When cubic BaNbO3 is calculated with DFT (PBEsol), the Poisson's ratio (Hill average) is 0.277, the longitudinal speed of sound in a polycrystal is 6.805 km/s, the transverse speed of sound in a polycrystal is 3.779 km/s and the elastic Debye temperature is 526.0 K.
When InGaAlSb3 (P1) (P1 order with 62% unlike pairs) is calculated with RPBE (remark: doubtful: it includes the strain energy of another functional's geometry), the energy of formation is -0.2 eV/atom.
When Mn4AuZn3 (P4/mmm) (+1% uniaxial strain along [100]) is calculated with LDA (VWN), the net moment is 1.7 μB/atom.
When TaGeSi (Fdd2) is calculated with optB88-vdW, the density of states within about 0.2 eV of the Fermi level is 0.295 states/eV per atom.
We ran MACE-MPA-0 (machine-learned potential) on Lu3LaB (Pm-3m, No. 221) and found that its longitudinal speed of sound in a polycrystal is 3.172 km/s, its transverse speed of sound in a polycrystal is 1.982 km/s and its elastic Debye temperature is 217.5 K.
We ran PET-MAD-S 1.6 (machine-learned potential) on ScV2N2Br (P-6m2, No. 187) and found that its energy of formation is -1.1 eV/atom.
When cubic cadmium sulfide (F-43m, No. 216) (+1.5% biaxial strain in the (111) plane) is calculated with DFT (PBE), the calculated smallest direct gap is 0.901 eV. In experiments on unstrained CdS (cubic, F-43m), the band gap is 2.44 eV (0 K value).
When Nb3MoSe8 (Pmm2, No. 25) (+1.5% biaxial strain in the (010) plane) is calculated with rev-vdW-DF2, the volume is 22 Å³/atom.
We ran DFT (PBE) on cotunnite (lead chloride) (Pnma, No. 62) (+2.25% biaxial strain in the (010) plane, other dimensions held) and found that its hole mass (harmonic mean over directions) is 2.593 m_e, its energy relative to the unstrained cell is 3.039 meV/atom and its mean in-plane stress, positive in tension is 0.695 GPa.
When SrFe2Al9 (P6/mmm, No. 191) is calculated with DFT (PBE), the largest spin moment on one atom is 0.000 μB.
When a sheet of MgMnCl4 is calculated with DFT (PBE), the ionization energy is 6.4 eV.
We ran r2SCAN meta-GGA on Y4Bi3Sb (Pm-3m, No. 221) (+4.5% shear strain between [110] and [001]) (remark: doubtful) and found that its energy relative to the unstrained cell is 3.727 meV/atom.
When FeNiB2 (Pmn2_1, No. 31) (+2.4% biaxial strain in the (001) plane) is calculated with DFT (PBE) (remark: doubtful), the longest distance from Fe to its first shell of neighbours is 2.143 Å.
When La2RuAlO6 (P4/mmm, No. 123) (at 12 GPa) is calculated with DFT (PBEsol), the volume is 11 Å³/atom.
We ran DFT-LDA on BaSrHfZrO6 (Pmmm) (+1% uniaxial strain along [001], other dimensions held) and found that its calculated smallest direct gap is 3.345 eV.
When Y2Al2GeSi (C2/m) (+1.5% biaxial strain in the (100) plane) is calculated with PET-OMAD-S (machine-learned potential), the volume is 20 Å³/atom.